Simulation summary

At the PBEsol level, monoclinic calcium hafnium oxide Ca2Hf3O8 in No. 12 shows an electron effective mass of 0.93 m₀.
According to HSE12+SOC, monoclinic CdHg3SeS2Te in No. 8 has an electron effective mass of 0.05 m₀.
According to HLE17, Ga5P3Se3 in Pmm2 has an electron effective mass of 0.16 m₀.
At the optB88-vdW level, orthorhombic magnesium cadmium zinc telluride MgCdZn2Te4 in No. 38 shows an electron effective mass of 0.07 m₀.